{"compound": "Gd_Al substitutional defect at the 180° DW on (11-20) in wz-AlN", "system": "armchair IDB, charge state q = 0, defect coverage of 1 per 107 Å² of domain wall", "method": "HSE06 on r²SCAN+rVV10 geometries", "remark": "not checked against measurements", "defect binding energy at the domain wall, where positive values favor binding [eV]": 0.035, "defect energy offset between the two domains, magnitude [eV]": 0.000}
{"compound": "Fe in place of Ti at the 180° domain wall on (100) in tetragonal BaTiO3", "system": "with a and b clamped to SrTiO3, charge -1, defect at (0.5, 0.5, 0.5) of the non-polar parent's cell, one defect per 65 Å² of wall", "method": "HSE06 on r²SCAN+rVV10 geometries", "remark": "not checked against measurements; uncorrected for its images' field, which can attract the wall", "defect binding energy at the domain wall, where positive values favor binding [eV]": 0.012, "defect energy offset between the two domains, magnitude [eV]": 0.000}
{"compound": "Al_Zn substitutional defect at the 180° DW on (11-20) in wz-ZnO", "system": "armchair IDB, charge state q = +1, defect coverage of 1 per 116 Å² of domain wall", "method": "HSE06 on r²SCAN+rVV10 geometries", "remark": "not checked against measurements; uncorrected for its images' field, which can attract the wall", "defect binding energy at the domain wall, where positive values favor binding [eV]": 0.049, "defect energy offset between the two domains, magnitude [eV]": 0.001}
{"compound": "N impurity replacing O at the 180° DW on (010) in the polar o-phase (Pca2_1) of HfO2", "system": "with the tetragonal pattern kept and the polar layers in register, at -1% biaxial strain across the polar axis, charge -1, defect at (0.25, 0.25, 0.25) of the non-polar parent's cell, 4-fold O site, one defect per 53 Å² of wall", "method": "HSE06 on r²SCAN+rVV10 geometries", "remark": "not checked against measurements; uncorrected for its images' field, which can attract the wall", "defect binding energy at the domain wall, where positive values favor binding [eV]": 0.005, "defect energy offset between the two domains, magnitude [eV]": 0.002}
{"compound": "S_N substitutional defect at the 180° DW on (11-20) in wz-AlN", "system": "armchair IDB, charge state q = +1, defect coverage of 1 per 107 Å² of domain wall", "method": "r²SCAN on r²SCAN+rVV10 geometries", "remark": "not checked against measurements; uncorrected for its images' field, which can attract the wall", "defect binding energy at the domain wall, where positive values favor binding [eV]": 0.041, "defect energy offset between the two domains, magnitude [eV]": 0.000}
{"compound": "Sr in place of Al at the 180° domain wall on (11-20) in wurtzite AlN", "system": "the armchair inversion boundary, charge -1, one defect per 107 Å² of wall", "method": "r²SCAN+rVV10", "remark": "not checked against measurements; a deeper place may be missing; uncorrected for its images' field, which can attract the wall", "defect binding energy at the domain wall, where positive values favor binding [eV]": 0.063}
{"compound": "Sc substituting for Al paired with O substituting for N at the 180° domain wall on (10-10) in wurtzite AlN", "system": "(10-10) IDB*, defect charge q = +1, sites (0.333, 0.667, 0) and (-0.333, 0.333, 0) referred to the non-polar parent structure, wall area per defect 185 Å²", "method": "r²SCAN on r²SCAN+rVV10 geometries", "remark": "not checked against measurements; uncorrected for its images' field, which can attract the wall", "defect binding energy at the domain wall, where positive values favor binding [eV]": 0.220, "defect energy offset between the two domains, magnitude [eV]": 0.000}
{"compound": "Y_Al substitutional defect at the 180° DW on (10-10) in wz-AlN", "system": "zigzag inversion domain boundary IDB*, +4% biaxial strain in the basal plane, charge state 0, one defect per 94 Å² of wall area", "method": "PBEsol on r²SCAN+rVV10 geometries", "remark": "not checked against measurements", "defect binding energy at the domain wall, where positive values favor binding [eV]": 0.197, "defect energy offset between the two domains, magnitude [eV]": 0.000}